Relaxed structures from a DFT study of these cases, among others:
- the reaction 1/2 H2(g) → H(surface) on diamond(111), with one H on each top C atom, after adsorbing 2.3 H per nm²
- the reaction H(g) → H(surface) on diamond(111), with one H on each top C atom, after adsorbing 2.3 H per nm²
- the removal of one surface atom as CH(g) on diamond(111), with one H on each top C atom, after adsorbing 2.3 H per nm²
- the removal of one surface atom as CH2(g) on diamond(111), with one H on each top C atom, after adsorbing 2.3 H per nm²
- the removal of one surface atom as CH4(g) on diamond(111), with one H on each top C atom, after adsorbing 2.3 H per nm²
- the reaction 1/2 H2(g) → H(surface) on diamond(111), with one H on each top C atom, after adsorbing 4.6 H per nm²
- the reaction H(g) → H(surface) on diamond(111), with one H on each top C atom, after adsorbing 4.6 H per nm²
- the removal of one surface atom as CH2(g) on diamond(111), with one H on each top C atom, after adsorbing 4.6 H per nm²

They can include metastable forms and reference structures, such as a clean host or a free molecule. Learned potentials proposed many of the starting structures, and made any amorphous part.

The starting surface (C96H32), relaxed in r2SCAN+rVV10 with the first 48 atoms held:
128
Lattice="10.0616 0 0 -5.0308 8.7136 0 0 0 26" pbc="T T F"
H 1.258 0.726 2
H 3.773 0.726 2
H 6.288 0.726 2
H 8.804 0.726 2
H 0 2.905 2
H 2.515 2.905 2
H 5.031 2.905 2
H 7.546 2.905 2
H -1.258 5.083 2
H 1.258 5.083 2
H 3.773 5.083 2
H 6.288 5.083 2
H -2.515 7.261 2
H 0 7.261 2
H 2.515 7.261 2
H 5.031 7.261 2
C 1.258 0.726 3.101
C 3.773 0.726 3.101
C 6.288 0.726 3.101
C 8.804 0.726 3.101
C 0 2.905 3.101
C 2.515 2.905 3.101
C 5.031 2.905 3.101
C 7.546 2.905 3.101
C -1.258 5.083 3.101
C 1.258 5.083 3.101
C 3.773 5.083 3.101
C 6.288 5.083 3.101
C -2.515 7.261 3.101
C 0 7.261 3.101
C 2.515 7.261 3.101
C 5.031 7.261 3.101
C 0 0 3.615
C 2.515 0 3.615
C 5.031 0 3.615
C 7.546 0 3.615
C -1.258 2.178 3.615
C 1.258 2.178 3.615
C 3.773 2.178 3.615
C 6.288 2.178 3.615
C -2.515 4.357 3.615
C 0 4.357 3.615
C 2.515 4.357 3.615
C 5.031 4.357 3.615
C -3.773 6.535 3.615
C -1.258 6.535 3.615
C 1.258 6.535 3.615
C 3.773 6.535 3.615
C 0 0 5.155
C 2.515 0 5.155
C 5.031 0 5.155
C 7.546 0 5.155
C -1.258 2.178 5.155
C 1.258 2.178 5.155
C 3.773 2.178 5.155
C 6.288 2.178 5.155
C -2.515 4.357 5.155
C 0 4.357 5.155
C 2.515 4.357 5.155
C 5.031 4.357 5.155
C -3.773 6.535 5.155
C -1.258 6.535 5.155
C 1.258 6.535 5.155
C 3.773 6.535 5.155
C 0 1.452 5.667
C 2.515 1.452 5.667
C 5.031 1.452 5.668
C 7.546 1.452 5.667
C -1.258 3.631 5.667
C 1.258 3.631 5.667
C 3.773 3.631 5.667
C 6.289 3.631 5.667
C -2.515 5.809 5.667
C 0 5.809 5.667
C 2.515 5.809 5.667
C 5.031 5.809 5.667
C -3.773 7.987 5.667
C -1.258 7.987 5.667
C 1.258 7.987 5.667
C 3.773 7.987 5.667
C 0 1.452 7.215
C 2.515 1.452 7.215
C 5.031 1.452 7.215
C 7.547 1.452 7.215
C -1.258 3.631 7.215
C 1.258 3.631 7.215
C 3.773 3.631 7.215
C 6.289 3.631 7.215
C -2.516 5.809 7.215
C 0 5.809 7.215
C 2.515 5.809 7.215
C 5.031 5.809 7.215
C -3.773 7.987 7.215
C -1.258 7.988 7.215
C 1.258 7.987 7.215
C 3.773 7.987 7.215
C 1.258 0.726 7.702
C 3.773 0.727 7.702
C 6.289 0.726 7.702
C 8.804 0.726 7.702
C 0 2.905 7.702
C 2.516 2.905 7.702
C 5.031 2.905 7.702
C 7.546 2.905 7.702
C -1.258 5.083 7.702
C 1.258 5.083 7.702
C 3.773 5.083 7.702
C 6.289 5.083 7.702
C -2.515 7.261 7.702
C 0 7.261 7.702
C 2.516 7.261 7.702
C 5.031 7.261 7.702
H 1.257 0.726 8.806
H 3.773 0.726 8.806
H 6.29 0.725 8.806
H 8.803 0.726 8.806
H 0 2.905 8.806
H 2.516 2.905 8.806
H 5.031 2.906 8.806
H 7.547 2.905 8.806
H -1.258 5.083 8.806
H 1.258 5.083 8.806
H 3.773 5.083 8.806
H 6.289 5.082 8.806
H -2.516 7.261 8.806
H 0 7.261 8.806
H 2.515 7.261 8.806
H 5.031 7.262 8.806

The surface at one coverage (C96H34), relaxed in r2SCAN+rVV10 with the first 48 atoms held:
130
Lattice="10.0616 0 0 -5.0308 8.7136 0 0 0 26" pbc="T T F"
H 1.258 0.726 2
H 3.773 0.726 2
H 6.288 0.726 2
H 8.804 0.726 2
H 0 2.905 2
H 2.515 2.905 2
H 5.031 2.905 2
H 7.546 2.905 2
H -1.258 5.083 2
H 1.258 5.083 2
H 3.773 5.083 2
H 6.288 5.083 2
H -2.515 7.261 2
H 0 7.261 2
H 2.515 7.261 2
H 5.031 7.261 2
C 1.258 0.726 3.101
C 3.773 0.726 3.101
C 6.288 0.726 3.101
C 8.804 0.726 3.101
C 0 2.905 3.101
C 2.515 2.905 3.101
C 5.031 2.905 3.101
C 7.546 2.905 3.101
C -1.258 5.083 3.101
C 1.258 5.083 3.101
C 3.773 5.083 3.101
C 6.288 5.083 3.101
C -2.515 7.261 3.101
C 0 7.261 3.101
C 2.515 7.261 3.101
C 5.031 7.261 3.101
C 0 0 3.615
C 2.515 0 3.615
C 5.031 0 3.615
C 7.546 0 3.615
C -1.258 2.178 3.615
C 1.258 2.178 3.615
C 3.773 2.178 3.615
C 6.288 2.178 3.615
C -2.515 4.357 3.615
C 0 4.357 3.615
C 2.515 4.357 3.615
C 5.031 4.357 3.615
C -3.773 6.535 3.615
C -1.258 6.535 3.615
C 1.258 6.535 3.615
C 3.773 6.535 3.615
C 5.031 -0.001 5.138
C 3.772 2.179 5.138
C 6.289 2.179 5.138
C 0 0.001 5.155
C 2.519 0.002 5.165
C 7.543 0.002 5.165
C 1.262 2.177 5.162
C 8.799 2.177 5.162
C 0 4.357 5.157
C 2.519 4.354 5.162
C 5.031 4.353 5.165
C 7.543 4.354 5.162
C -3.773 6.535 5.155
C -1.256 6.54 5.162
C 1.257 6.54 5.162
C 3.773 6.535 5.155
C 5.031 1.452 5.554
C 2.531 1.45 5.683
C 7.531 1.45 5.683
C 0 1.453 5.665
C -1.26 3.63 5.671
C 1.259 3.63 5.671
C 3.783 3.618 5.683
C 6.279 3.618 5.683
C -2.514 5.809 5.665
C 0 5.811 5.671
C 2.514 5.809 5.665
C 5.031 5.808 5.669
C -3.772 7.988 5.669
C -1.252 8.002 5.683
C 1.252 8.002 5.683
C 3.772 7.988 5.669
H 5.031 1.452 6.599
C 0 1.454 7.204
C 2.528 1.457 7.249
C 7.533 1.457 7.249
C -1.257 3.631 7.218
C 1.257 3.631 7.218
C 3.775 3.617 7.249
C 6.286 3.617 7.249
C -2.514 5.808 7.204
C 0 5.809 7.218
C 2.514 5.808 7.204
C 5.031 5.809 7.215
C -3.773 7.988 7.215
C -1.247 7.996 7.249
C 1.247 7.996 7.249
C 3.773 7.988 7.215
C 1.248 0.731 7.699
C 8.813 0.731 7.699
C 0 2.904 7.701
C 2.509 2.908 7.723
C 7.552 2.908 7.723
C -1.258 5.083 7.701
C 1.258 5.083 7.701
C 3.765 5.089 7.699
C 6.297 5.089 7.699
C -2.516 7.251 7.699
C 0 7.254 7.723
C 2.516 7.251 7.699
C 5.031 7.261 7.703
C 3.692 0.679 7.922
C 6.37 0.679 7.922
C 5.031 2.999 7.922
C 5.031 1.452 8.278
H 1.224 0.733 8.802
H 8.837 0.734 8.802
H 0 2.897 8.805
H 2.491 2.918 8.829
H 7.57 2.918 8.829
H -1.265 5.087 8.805
H 1.264 5.087 8.805
H 3.75 5.108 8.802
H 6.312 5.108 8.802
H -2.526 7.229 8.802
H 0 7.234 8.829
H 2.525 7.229 8.802
H 5.031 7.261 8.807
H 3.293 0.449 8.919
H 6.769 0.449 8.919
H 5.031 3.459 8.919
H 5.031 1.452 9.371

The surface at one coverage (C96H36), relaxed in r2SCAN+rVV10 with the first 48 atoms held:
132
Lattice="10.0616 0 0 -5.0308 8.7136 0 0 0 26" pbc="T T F"
H 1.258 0.726 2
H 3.773 0.726 2
H 6.288 0.726 2
H 8.804 0.726 2
H 0 2.905 2
H 2.515 2.905 2
H 5.031 2.905 2
H 7.546 2.905 2
H -1.258 5.083 2
H 1.258 5.083 2
H 3.773 5.083 2
H 6.288 5.083 2
H -2.515 7.261 2
H 0 7.261 2
H 2.515 7.261 2
H 5.031 7.261 2
C 1.258 0.726 3.101
C 3.773 0.726 3.101
C 6.288 0.726 3.101
C 8.804 0.726 3.101
C 0 2.905 3.101
C 2.515 2.905 3.101
C 5.031 2.905 3.101
C 7.546 2.905 3.101
C -1.258 5.083 3.101
C 1.258 5.083 3.101
C 3.773 5.083 3.101
C 6.288 5.083 3.101
C -2.515 7.261 3.101
C 0 7.261 3.101
C 2.515 7.261 3.101
C 5.031 7.261 3.101
C 0 0 3.615
C 2.515 0 3.615
C 5.031 0 3.615
C 7.546 0 3.615
C -1.258 2.178 3.615
C 1.258 2.178 3.615
C 3.773 2.178 3.615
C 6.288 2.178 3.615
C -2.515 4.357 3.615
C 0 4.357 3.615
C 2.515 4.357 3.615
C 5.031 4.357 3.615
C -3.773 6.535 3.615
C -1.258 6.535 3.615
C 1.258 6.535 3.615
C 3.773 6.535 3.615
C 0 -0.001 5.148
C -3.773 6.534 5.15
C 3.773 6.534 5.15
C 2.516 0.001 5.161
C 5.031 0.002 5.158
C 7.545 0.001 5.161
C 1.261 2.178 5.154
C 3.772 2.178 5.152
C 6.29 2.178 5.152
C 8.801 2.178 5.154
C 0 4.359 5.154
C 2.518 4.353 5.158
C 5.031 4.352 5.165
C 7.543 4.353 5.158
C -1.256 6.541 5.158
C 1.256 6.541 5.157
C 5.031 1.459 5.601
C 2.52 1.446 5.682
C 7.542 1.446 5.682
C 0 1.454 5.652
C -1.258 3.63 5.665
C 1.258 3.63 5.665
C 3.782 3.622 5.687
C 6.279 3.622 5.687
C -2.513 5.808 5.656
C 0 5.814 5.669
C 2.513 5.808 5.656
C 5.031 5.808 5.664
C -3.775 7.985 5.662
C -1.258 7.999 5.686
C 1.259 7.999 5.686
C 3.775 7.985 5.662
H 5.03 1.485 6.666
C 2.472 1.441 7.243
C 7.59 1.441 7.243
C 0 1.454 7.181
C -1.254 3.633 7.209
C 1.254 3.633 7.209
C -2.513 5.806 7.186
C 0 5.814 7.217
C 2.513 5.806 7.186
C 5.031 5.812 7.208
C -3.782 7.981 7.205
C -1.278 7.975 7.25
C 1.278 7.975 7.249
C 3.782 7.982 7.205
C 3.762 3.636 7.256
C 6.3 3.636 7.256
C 1.211 0.732 7.68
C 8.85 0.732 7.68
C 0 2.904 7.687
C 2.495 2.901 7.721
C 7.566 2.901 7.721
C -1.258 5.084 7.692
C 1.258 5.084 7.692
C 3.749 5.112 7.692
C 6.312 5.112 7.692
C -2.529 7.226 7.686
C 2.529 7.226 7.686
C 0 7.265 7.727
C 5.031 7.258 7.693
C 3.53 0.605 7.924
C 6.531 0.606 7.922
C 5.031 3.215 7.96
H 4.385 1.185 8.105
H 5.675 1.187 8.096
H 1.176 0.74 8.782
H 8.885 0.74 8.782
H 0 2.888 8.791
H 2.443 2.912 8.819
H 7.619 2.912 8.819
H -1.273 5.088 8.796
H 1.273 5.088 8.796
H 3.729 5.134 8.791
H 6.332 5.134 8.791
H -2.542 7.193 8.788
H 0 7.245 8.831
H 2.542 7.193 8.788
H 5.031 7.259 8.797
H 3.179 0.399 8.945
H 6.878 0.402 8.945
C 5.031 2.958 9.273
H 4.115 2.829 9.834
H 5.946 2.828 9.834

The surface at one coverage (C96H38, net moment 2 μB), relaxed in r2SCAN+rVV10 with the first 48 atoms held:
134
Lattice="10.0616 0 0 -5.0308 8.7136 0 0 0 26" pbc="T T F"
H 1.258 0.726 2
H 3.773 0.726 2
H 6.288 0.726 2
H 8.804 0.726 2
H 0 2.905 2
H 2.515 2.905 2
H 5.031 2.905 2
H 7.546 2.905 2
H -1.258 5.083 2
H 1.258 5.083 2
H 3.773 5.083 2
H 6.288 5.083 2
H -2.515 7.261 2
H 0 7.261 2
H 2.515 7.261 2
H 5.031 7.261 2
C 1.258 0.726 3.101
C 3.773 0.726 3.101
C 6.288 0.726 3.101
C 8.804 0.726 3.101
C 0 2.905 3.101
C 2.515 2.905 3.101
C 5.031 2.905 3.101
C 7.546 2.905 3.101
C -1.258 5.083 3.101
C 1.258 5.083 3.101
C 3.773 5.083 3.101
C 6.288 5.083 3.101
C -2.515 7.261 3.101
C 0 7.261 3.101
C 2.515 7.261 3.101
C 5.031 7.261 3.101
C 0 0 3.615
C 2.515 0 3.615
C 5.031 0 3.615
C 7.546 0 3.615
C -1.258 2.178 3.615
C 1.258 2.178 3.615
C 3.773 2.178 3.615
C 6.288 2.178 3.615
C -2.515 4.357 3.615
C 0 4.357 3.615
C 2.515 4.357 3.615
C 5.031 4.357 3.615
C -3.773 6.535 3.615
C -1.258 6.535 3.615
C 1.258 6.535 3.615
C 3.773 6.535 3.615
C 2.516 0 5.148
C 1.258 2.179 5.148
C 0.001 4.357 5.148
C -1.257 6.536 5.148
C 0.002 0.001 5.152
C 7.549 0.001 5.175
C -1.256 2.18 5.152
C 3.77 2.176 5.154
C 6.291 2.18 5.175
C -2.514 4.358 5.152
C 2.512 4.355 5.154
C 5.033 4.358 5.175
C -3.771 6.536 5.152
C 1.254 6.533 5.154
C 3.775 6.537 5.175
C -0.004 8.712 5.154
C 0.005 1.456 5.616
C -1.252 3.634 5.616
C -2.51 5.812 5.616
C -3.768 7.991 5.616
C 2.508 1.448 5.67
C 5.025 1.449 5.669
C 7.553 1.456 5.694
C 1.25 3.626 5.67
C 3.768 3.628 5.669
C 6.296 3.635 5.695
C -0.007 5.805 5.67
C 2.51 5.806 5.669
C 5.038 5.813 5.694
C -1.265 7.983 5.67
C 1.252 7.984 5.669
C 3.78 7.992 5.695
H 0.005 1.457 6.702
H -1.251 3.633 6.702
H -2.51 5.814 6.702
H -3.767 7.989 6.702
C 5.01 1.44 7.211
C 2.525 1.458 7.211
C 1.267 3.636 7.211
C 3.752 3.618 7.211
C 0.01 5.815 7.211
C 2.494 5.797 7.211
C -1.248 7.993 7.211
C 1.236 7.975 7.211
C 7.54 1.449 7.275
C 6.277 3.624 7.277
C 5.024 5.805 7.275
C 3.761 7.981 7.277
H 1.642 0.948 7.602
H 0.387 3.128 7.61
H -0.873 5.305 7.602
H -2.128 7.485 7.61
C 3.759 0.718 7.705
C 6.242 0.699 7.712
C 2.501 2.897 7.705
C 4.985 2.878 7.71
C 1.244 5.075 7.705
C 3.727 5.056 7.712
C 2.469 7.235 7.71
C -0.014 7.254 7.705
C 8.652 0.635 7.872
C 7.391 2.819 7.872
C 6.137 4.992 7.872
C 4.876 7.176 7.872
H 3.768 0.722 8.807
H 6.232 0.693 8.813
H 2.509 2.903 8.807
H 4.972 2.87 8.812
H 1.253 5.078 8.807
H 3.716 5.05 8.813
H 2.456 7.227 8.812
H -0.006 7.26 8.807
C 9.247 1.003 9.05
C 8.007 3.149 9.05
C 6.731 5.36 9.05
C 5.492 7.506 9.05
C -1.133 2.251 9.641
C -3.648 6.607 9.641
C 0.177 0.102 9.743
C -2.339 4.459 9.744
H 1.121 0.647 9.898
H -1.396 5.003 9.9
H -0.647 2.531 10.572
H -3.163 6.888 10.572
H 7.356 4.247 10.758
H 4.842 8.605 10.758

The surface at one coverage (C96H38, net moment 2 μB), relaxed in r2SCAN+rVV10 with the first 48 atoms held:
134
Lattice="10.0616 0 0 -5.0308 8.7136 0 0 0 26" pbc="T T F"
H 1.258 0.726 2
H 3.773 0.726 2
H 6.288 0.726 2
H 8.804 0.726 2
H 0 2.905 2
H 2.515 2.905 2
H 5.031 2.905 2
H 7.546 2.905 2
H -1.258 5.083 2
H 1.258 5.083 2
H 3.773 5.083 2
H 6.288 5.083 2
H -2.515 7.261 2
H 0 7.261 2
H 2.515 7.261 2
H 5.031 7.261 2
C 1.258 0.726 3.101
C 3.773 0.726 3.101
C 6.288 0.726 3.101
C 8.804 0.726 3.101
C 0 2.905 3.101
C 2.515 2.905 3.101
C 5.031 2.905 3.101
C 7.546 2.905 3.101
C -1.258 5.083 3.101
C 1.258 5.083 3.101
C 3.773 5.083 3.101
C 6.288 5.083 3.101
C -2.515 7.261 3.101
C 0 7.261 3.101
C 2.515 7.261 3.101
C 5.031 7.261 3.101
C 0 0 3.615
C 2.515 0 3.615
C 5.031 0 3.615
C 7.546 0 3.615
C -1.258 2.178 3.615
C 1.258 2.178 3.615
C 3.773 2.178 3.615
C 6.288 2.178 3.615
C -2.515 4.357 3.615
C 0 4.357 3.615
C 2.515 4.357 3.615
C 5.031 4.357 3.615
C -3.773 6.535 3.615
C -1.258 6.535 3.615
C 1.258 6.535 3.615
C 3.773 6.535 3.615
C 2.516 0 5.149
C 1.258 2.179 5.147
C 0 4.357 5.149
C -1.257 6.535 5.149
C 0.002 0.002 5.152
C 7.549 0.002 5.177
C -1.255 2.18 5.152
C 3.77 2.176 5.154
C 6.291 2.179 5.175
C -2.514 4.358 5.152
C 2.512 4.355 5.154
C 5.032 4.358 5.174
C -3.772 6.536 5.152
C 1.254 6.534 5.154
C 3.775 6.537 5.175
C -0.003 8.711 5.154
C 0.007 1.456 5.617
C -1.253 3.634 5.617
C -2.51 5.812 5.616
C -3.768 7.99 5.617
C 2.508 1.448 5.669
C 5.025 1.449 5.669
C 7.556 1.457 5.698
C 1.25 3.626 5.669
C 3.767 3.627 5.668
C 6.295 3.633 5.691
C -0.008 5.805 5.67
C 2.51 5.806 5.669
C 5.036 5.813 5.691
C -1.265 7.983 5.67
C 1.253 7.985 5.67
C 3.782 7.993 5.698
H 0.011 1.459 6.699
H -1.253 3.635 6.702
H -2.513 5.811 6.703
H -3.767 7.989 6.702
C 5.009 1.44 7.211
C 2.525 1.457 7.211
C 1.267 3.636 7.211
C 3.752 3.618 7.21
C 0.009 5.815 7.211
C 2.494 5.797 7.211
C -1.248 7.993 7.211
C 1.237 7.975 7.212
C 7.535 1.448 7.283
C 6.278 3.625 7.27
C 5.021 5.803 7.27
C 3.764 7.98 7.283
H 1.642 0.948 7.602
H 0.384 3.126 7.602
H -0.87 5.308 7.611
H -2.127 7.484 7.611
C 3.759 0.718 7.705
C 6.243 0.701 7.712
C 2.501 2.896 7.704
C 4.984 2.877 7.71
C 1.243 5.075 7.705
C 3.726 5.056 7.71
C 2.471 7.235 7.712
C -0.013 7.254 7.705
C 8.65 0.637 7.895
C 7.392 2.818 7.872
C 6.137 4.995 7.85
C 4.879 7.171 7.872
H 3.769 0.722 8.807
H 6.227 0.693 8.813
H 2.512 2.903 8.807
H 4.975 2.873 8.811
H 1.251 5.081 8.807
H 3.717 5.05 8.811
H 2.456 7.225 8.813
H -0.008 7.257 8.807
C 9.253 0.985 9.039
C 7.984 3.196 9.053
C 6.743 5.346 9.056
C 5.502 7.495 9.053
C -2.389 4.441 9.646
C -3.637 6.602 9.646
C 0.177 0.093 9.738
C -1.089 2.285 9.738
H 1.117 0.644 9.904
H -0.141 2.823 9.904
H -1.906 4.721 10.577
H -3.153 6.881 10.577
H 8.609 2.067 10.754
H 4.837 8.6 10.754

The surface at one coverage (C96H40), relaxed in r2SCAN+rVV10 with the first 48 atoms held:
136
Lattice="10.0616 0 0 -5.0308 8.7136 0 0 0 26" pbc="T T F"
H 1.258 0.726 2
H 3.773 0.726 2
H 6.288 0.726 2
H 8.804 0.726 2
H 0 2.905 2
H 2.515 2.905 2
H 5.031 2.905 2
H 7.546 2.905 2
H -1.258 5.083 2
H 1.258 5.083 2
H 3.773 5.083 2
H 6.288 5.083 2
H -2.515 7.261 2
H 0 7.261 2
H 2.515 7.261 2
H 5.031 7.261 2
C 1.258 0.726 3.101
C 3.773 0.726 3.101
C 6.288 0.726 3.101
C 8.804 0.726 3.101
C 0 2.905 3.101
C 2.515 2.905 3.101
C 5.031 2.905 3.101
C 7.546 2.905 3.101
C -1.258 5.083 3.101
C 1.258 5.083 3.101
C 3.773 5.083 3.101
C 6.288 5.083 3.101
C -2.515 7.261 3.101
C 0 7.261 3.101
C 2.515 7.261 3.101
C 5.031 7.261 3.101
C 0 0 3.615
C 2.515 0 3.615
C 5.031 0 3.615
C 7.546 0 3.615
C -1.258 2.178 3.615
C 1.258 2.178 3.615
C 3.773 2.178 3.615
C 6.288 2.178 3.615
C -2.515 4.357 3.615
C 0 4.357 3.615
C 2.515 4.357 3.615
C 5.031 4.357 3.615
C -3.773 6.535 3.615
C -1.258 6.535 3.615
C 1.258 6.535 3.615
C 3.773 6.535 3.615
C 2.515 0 5.146
C 1.258 2.178 5.146
C 0 4.357 5.146
C -1.258 6.535 5.146
C 0.002 0.001 5.151
C 7.549 0.001 5.177
C -1.256 2.18 5.151
C 3.769 2.176 5.153
C 6.291 2.18 5.177
C -2.513 4.358 5.151
C 2.512 4.355 5.153
C 5.033 4.358 5.177
C -3.771 6.536 5.151
C 1.254 6.533 5.153
C 3.776 6.537 5.177
C -0.004 8.711 5.153
C 0.006 1.456 5.616
C -1.252 3.634 5.616
C -2.51 5.812 5.616
C -3.767 7.991 5.616
C 2.507 1.448 5.668
C 5.024 1.449 5.668
C 7.554 1.457 5.698
C 1.25 3.626 5.668
C 3.767 3.627 5.668
C 6.297 3.635 5.698
C -0.008 5.804 5.668
C 2.509 5.805 5.668
C 5.039 5.814 5.699
C -1.266 7.983 5.668
C 1.251 7.984 5.668
C 3.781 7.992 5.698
H 0.01 1.458 6.698
H -1.248 3.636 6.698
H -2.506 5.815 6.698
H -3.763 7.993 6.698
C 5.006 1.438 7.21
C 2.522 1.456 7.209
C 1.265 3.635 7.209
C 3.748 3.616 7.21
C 0.007 5.813 7.209
C 2.491 5.795 7.21
C -1.251 7.991 7.209
C 1.233 7.973 7.21
C 7.53 1.443 7.281
C 6.273 3.622 7.281
C 5.015 5.8 7.281
C 3.757 7.978 7.281
H 1.638 0.946 7.597
H 0.38 3.124 7.597
H -0.877 5.303 7.597
H -2.135 7.481 7.597
C 3.756 0.716 7.703
C 6.24 0.698 7.709
C 2.499 2.895 7.703
C 4.983 2.877 7.709
C 1.241 5.073 7.703
C 3.725 5.055 7.709
C 2.467 7.234 7.709
C -0.017 7.252 7.703
C 8.644 0.634 7.89
C 7.386 2.812 7.89
C 6.129 4.991 7.89
C 4.871 7.169 7.889
H 3.767 0.722 8.806
H 6.226 0.69 8.81
H 2.509 2.901 8.806
H 4.968 2.868 8.81
H 3.71 5.047 8.81
H 1.251 5.079 8.806
H 2.453 7.225 8.81
H -0.007 7.258 8.806
C 9.253 0.986 9.027
C 7.995 3.164 9.027
C 6.738 5.343 9.027
C 5.48 7.521 9.027
C 0.18 0.104 9.714
C -1.079 2.282 9.715
C -2.336 4.461 9.714
C -3.594 6.639 9.714
H 1.128 0.651 9.868
H -0.13 2.829 9.869
H -1.387 5.008 9.868
H -2.645 7.186 9.868
H 8.633 2.08 10.743
H 7.377 4.259 10.743
H 6.119 6.437 10.743
H 4.862 8.616 10.743

The surface at one coverage (C96H44), relaxed in r2SCAN+rVV10 with the first 48 atoms held:
140
Lattice="10.0616 0 0 -5.0308 8.7136 0 0 0 26" pbc="T T F"
H 1.258 0.726 2
H 3.773 0.726 2
H 6.288 0.726 2
H 8.804 0.726 2
H 0 2.905 2
H 2.515 2.905 2
H 5.031 2.905 2
H 7.546 2.905 2
H -1.258 5.083 2
H 1.258 5.083 2
H 3.773 5.083 2
H 6.288 5.083 2
H -2.515 7.261 2
H 0 7.261 2
H 2.515 7.261 2
H 5.031 7.261 2
C 1.258 0.726 3.101
C 3.773 0.726 3.101
C 6.288 0.726 3.101
C 8.804 0.726 3.101
C 0 2.905 3.101
C 2.515 2.905 3.101
C 5.031 2.905 3.101
C 7.546 2.905 3.101
C -1.258 5.083 3.101
C 1.258 5.083 3.101
C 3.773 5.083 3.101
C 6.288 5.083 3.101
C -2.515 7.261 3.101
C 0 7.261 3.101
C 2.515 7.261 3.101
C 5.031 7.261 3.101
C 0 0 3.615
C 2.515 0 3.615
C 5.031 0 3.615
C 7.546 0 3.615
C -1.258 2.178 3.615
C 1.258 2.178 3.615
C 3.773 2.178 3.615
C 6.288 2.178 3.615
C -2.515 4.357 3.615
C 0 4.357 3.615
C 2.515 4.357 3.615
C 5.031 4.357 3.615
C -3.773 6.535 3.615
C -1.258 6.535 3.615
C 1.258 6.535 3.615
C 3.773 6.535 3.615
C 10.055 0.004 5.143
C 1.254 2.182 5.146
C 0.008 4.358 5.146
C 1.26 6.527 5.145
C 3.768 6.537 5.145
C 2.505 0.006 5.162
C -1.251 2.179 5.15
C 3.772 2.18 5.174
C 6.292 2.177 5.177
C -2.51 4.358 5.176
C 2.515 4.357 5.155
C 5.029 4.358 5.173
C -1.253 6.533 5.175
C 6.278 6.542 5.162
C 0.003 8.708 5.174
C 2.518 8.708 5.151
C 7.562 1.444 5.638
C 0.001 1.453 5.636
C 2.501 1.462 5.638
C -1.236 3.632 5.635
C 1.259 3.631 5.639
C 0.009 5.803 5.644
C 2.515 5.808 5.638
C 5.014 5.818 5.636
C -3.794 8 5.633
C 1.267 7.968 5.634
C 3.773 7.986 5.636
C 5.032 1.452 5.701
C 3.766 3.635 5.652
C 6.288 3.63 5.702
C -2.505 5.806 5.701
C -1.25 7.98 5.699
H 0.005 1.449 6.74
H 7.624 1.41 6.732
H 2.453 1.49 6.731
H -1.161 3.645 6.73
H 1.256 3.629 6.742
H 0.027 5.793 6.745
H 2.517 5.812 6.742
H 4.963 5.846 6.728
H 1.292 7.896 6.729
H -3.849 8.032 6.724
H 3.779 7.984 6.74
H 3.736 3.652 6.751
C 5.132 1.342 7.248
C -2.636 5.893 7.217
C -1.383 8.048 7.215
C 6.425 3.603 7.252
H 5.994 0.692 7.361
H 7.424 3.196 7.372
C 4.052 0.491 7.872
C 6.599 4.971 7.872
C -2.241 7.1 7.86
C 5.6 2.573 8.074
H 6.35 2.14 8.758
C 3.439 0.894 9.09
C 4.621 3.13 9.053
C 5.911 5.318 9.054
C -2.839 7.447 9.107
C 3.66 2.233 9.611
C 4.85 4.417 9.57
C 6.191 6.597 9.635
C 2.465 0.025 9.674
H 3.379 6.798 10.329
C 2.891 2.664 10.735
C 4.038 4.859 10.652
C 5.397 7.094 10.713
C 1.694 0.478 10.793
C 4.108 6.337 11.025
C 3.115 4.002 11.238
C 1.919 1.78 11.302
C -4.387 8.317 11.297
H -0.844 1.902 11.545
H 0.398 4.106 11.538
H 1.539 6.347 11.802
H 2.829 8.551 11.837
C -0.294 1.604 12.447
C 1.069 2.275 12.449
C 0.947 3.79 12.435
C 2.317 4.445 12.445
C 3.572 6.631 12.416
C 9.897 0.091 12.481
C 2.219 5.959 12.573
C 3.502 8.137 12.6
H 4.269 6.21 13.155
H -0.877 1.948 13.309
H 0.366 4.12 13.303
H 2.847 4.072 13.337
H 1.572 1.996 13.39
H -4.619 8.549 13.385
H 1.774 6.213 13.541
H 3.062 8.385 13.572
